{"compound": "ScInAl2N4", "space_group": "P3m1", "system": "on the lattice of ScGaAl2N4", "method": "PBEsol0", "calculated smallest direct gap [eV]": 3.697}